Simulation summary

Compound  Space group  Case  Method  Remark  Result  experimental value
(101) ScZr₅Ru₄ surface  #123  d_slab = 12.7 Å  r²SCAN+rVV10  -  γ_surf 2.49 J/m²  -
Ba₂CaPbTi₄O₁₂  #42  -  HSE06 hybrid DFT  -  hole conductivity effective mass (directional harmonic mean) 2.340 m_e  -
SrIrGe₂  #15  sodium atom occupying a strontium lattice site (Na_Sr), 1 of 8 replaced  r²SCAN+SOC  -  density of electronic states g(E) within roughly 0.4 eV on either side of the Fermi level 0.445 states/eV per atom  -
VSnSe₄  #2  -  r²SCAN+rVV10  -  cell length a 3.616 angstrom; unit-cell parameter b 6.600 angstrom; lattice constant c 7.018 angstrom; mass density 5.749 g cm⁻³; mean NN distance 2.568 angstrom; V–neighbour distance averaged over the 6 closest atoms 2.547 angstrom  -
tugtupite (Na₄BeAlSi₄O₁₂Cl)  -  cadmium atom occupying a sodium lattice site (Cd_Na), 1 of 8 replaced  PBEsol0  -  calculated largest energy gap near the Fermi level 3.474 eV; calculated gap between the highest occupied and lowest unoccupied levels 2.037 eV; total spin magnetic moment of the cell 1 μB; maximum site-projected spin moment 0.332 μB  -
Pb₃SnS₃Se  #160  neutral lead-on-selenium antisite defect (Pb_Se), 32 atoms/cell  HISS  doubtful: the moment doesn't fit the electron count, so bands are partly filled on this k-mesh  calculated gap between the highest occupied and lowest unoccupied levels 0.000 eV; total spin magnetic moment of the cell 1.25 μB; maximum site-projected spin moment 0.394 μB  -
(101) BaFe₂Si₂ surface  #139  d_slab = 11.4 Å  LDA (VWN)  doubtful: the result may owe much to the strain of another method's geometry  total magnetic moment per atom 0.55 μ_B/atom  -
AuPd4Sn  Pm  -  HSE06 hybrid DFT  -  calculated E_gap 0.00 eV  -
TaSi₂C₃  #36  -  HSE06 hybrid DFT  -  density of electronic states g(E) within roughly 0.4 eV on either side of the Fermi level 0.193 states/eV per atom  -
LaCu2F6  C2/m  (110) surface, 7.4 Å film  r2SCAN meta-GGA  -  total magnetic moment per atom 0.11 μ_B/atom  -
Sr₃Au₂Sn₄  #12  -  rVV10  -  density of electronic states g(E) within roughly 0.4 eV on either side of the Fermi level 0.401 states/eV per atom  -
SnSi₅N₈  #6  -  MACE-MPA-0 (machine-learned potential)  -  V/N 11.5 A^3/atom  -
Zr4ZnCdO  P-1  -  r2SCAN meta-GGA  -  density of electronic states g(E) within roughly 0.4 eV on either side of the Fermi level 0.733 states/eV per atom; alloy formation enthalpy from the C2/m parent compounds Zr₄Zn₂O and Zr₄Cd₂O 18.44 meV per atom  -
Zr₂Ti₂Cr₃N₇  #160  -  r2SCAN meta-GGA  -  density of electronic states g(E) within roughly 0.4 eV on either side of the Fermi level 0.259 states/eV per atom; spin polarization ratio near the Fermi energy -23.70 %; maximum site-projected spin moment 2.501 μB  -
Y₂RuFe₃  #194  -  PET-OMat-S (machine-learned potential)  -  c44 36.77 GPa; ν (Hill average) 0.246; longitudinal sound velocity v_l (polycrystalline) 3.965 km/s; v_t (polycrystal) 2.302 km/s; elastic Debye temperature θ_D 300.4 K  -
YBiO3  R3c  Br substituting for O, 8.33% Br  LAK  -  total spin magnetic moment of the cell 1 μB; maximum site-projected spin moment 0.381 μB  -
WPt3Cu2  P4/mmm  -  DFT (PBEsol)  -  V/N 13.8 A^3/atom  -
HfZrCu₆  #25  -  r2SCAN meta-GGA  -  cell length a 4.409 angstrom; unit-cell parameter b 5.641 angstrom; lattice constant c 4.514 angstrom  -
lanthanum ferrite  #62  -  DFT (PBEsol)  -  cell length a 5.377 angstrom; unit-cell parameter b 7.610 angstrom; lattice constant c 5.439 angstrom  a = 3.92 Å (perovskite, on the paper's own axes)
Ba₂Mg₄GaSn₃  #115  neutral vacant magnesium site (Va_Mg) (site 3 of 3), 30 atoms/cell  r2SCAN meta-GGA  -  average outward displacement of the defect's nearest neighbors -0.320 angstrom; maximum host-atom displacement Δr_max 0.663 angstrom  -
NbTi₃O₈  #71  neutral vacant oxygen site (Va_O) (site 2 of 3), 36 atoms/cell  GFN1-xTB (tight binding)  -  density of electronic states g(E) within roughly 0.4 eV on either side of the Fermi level 0.737 states/eV per atom  -
SrLaNiO4  I4mm  (100) surface, 3.8 Å film  HSE06 hybrid DFT  -  total magnetic moment per atom 0.14 μ_B/atom  -
Cd₅Zn₃Se₈  #8  neutral vacant selenium site (Va_Se) (site 8 of 8), relative to the pure elements, supercell of 32 atoms  DFT (PBEsol)  -  ΔE_f 2.67 eV  -
SrPdRuGe2  I-4m2  -  r²SCAN+SOC  doubtful: it includes the strain energy of another functional's geometry  formation enthalpy -0.65 eV/atom  -
ZrTiPt2Si2  R3m  neutral Si vacancy (10-fold site), 24-atom cell  r2SCAN meta-GGA  -  average outward displacement of the defect's nearest neighbors 0.024 angstrom; maximum host-atom displacement Δr_max 0.195 angstrom  -
Sn₃ZnO₄  #38  cadmium atom occupying a zinc lattice site (Cd_Zn) (site 1 of 2), 1 of 4 replaced  DD-r²SCANH  -  calculated largest energy gap near the Fermi level 1.097 eV; calculated gap between the highest occupied and lowest unoccupied levels 1.097 eV  -
(010) MgZn₂S₃ surface  #44  d_slab = 11.6 Å  OFR2  -  electron affinity χ 3.62 eV  -
BaSrGe₂N₄  #82  -  DFT (PBEsol)  -  V/N 14.9 A^3/atom  -
LaPdCuZn  R3m  -  N12  -  density of electronic states g(E) within roughly 0.4 eV on either side of the Fermi level 0.682 states/eV per atom  -
(101) NbV₄Mn₅ surface  #123  d_slab = 5.6 Å  r²SCAN+rVV10  -  density of electronic states g(E) within roughly 0.2 eV on either side of the Fermi level 0.841 states/eV per atom  -
zinc telluride  -  hafnium atom occupying a zinc lattice site (Hf_Zn), 1 of 16 replaced  HSE06 hybrid DFT  doubtful: it includes the strain energy of another functional's geometry  energy of substitution 1.95 eV  -
LaCuIrGe2  I-4m2  -  HSE06 hybrid DFT  doubtful: it includes the strain energy of another functional's geometry  formation enthalpy -0.68 eV/atom  -